CdHgSeTe in #160, (11$\bar{2}$0) slab, 9.1 Å thick film by Stillinger-Weber (force field) → surface energy 0.56 J/m²